Simulation summary

CaZnP in C2/m, monoclinic was studied in DFT-r2SCAN, where its specific heat capacity at constant volume c_V (T = 298 K) equals 0.509 J g⁻¹ K⁻¹.
Zn₂SnSe₄ in I4̄, tetragonal (at 300 K) was studied in r²SCAN+rVV10, where its percentage ratio of third-order to harmonic forces under classical thermal sampling equals 19, its four-phonon share of heat-carrying phonon scattering in per cent equals 9 and its off-diagonal contribution to lattice thermal conductivity in percent equals 1.
MgCrO₃ in P1̄, triclinic was studied in r²SCAN+U and HSE06, where its frequency of the highest polar LO mode equals 805 cm^-1.
BaNiFeF₇ in Cc, monoclinic was studied in r²SCAN+U and HSE06 (remark: signs depend on the cell's orientation), where its piezoelectric stress coefficient e11 equals -0.08 C/m², its piezoelectric stress coefficient e12 equals -0.15 C/m², its piezoelectric stress coefficient e13 equals -0.07 C/m², its piezoelectric stress coefficient e15 equals 0.06 C/m², its piezoelectric stress coefficient e24 equals -0.06 C/m² and its piezoelectric stress coefficient e26 equals -0.04 C/m².